{"formula": "Cr2Sr2O5", "sg": "#47", "case": "magnetic ordering: ferromagnetic", "xc": "GGA-PBEsol", "remark": "doubtful", "magnetization M [μ_B/atom]": 0.53}
{"formula": "MoZn2Cu", "sg": "I4/mmm", "xc": "r²SCAN", "magnetization M [μ_B/atom]": 0.31}
{"formula": "B2 PdMn", "case": "-2% equibiaxial strain in (111)", "xc": "MS1", "remark": "not the ground state", "magnetization M [μ_B/atom]": 2.29}
{"formula": "CrCsSO6", "sg": "#149", "xc": "GGA-PBEsol", "magnetization M [μ_B/atom]": 0.11}